First-principles data

Calculations on the substitutionally F-doped Σ5 (310)[001] symmetric tilt GB in fcc Cu (40-site bicrystal, 3.6 Å wide at its narrowest, GBs every 12 Å, one F atom per 0.20 nm² of GB, strained along the GB normal at 0 K with lateral lattice constants fixed, ε = 0 at the pristine bicrystal length, positive = tensile) with RPBE yield a stress along the loading direction at 0% strain of 0.5 GPa, a stress along the loading direction at 3% strain of 4.2 GPa and a stress along the loading direction at 6% strain of 7.1 GPa.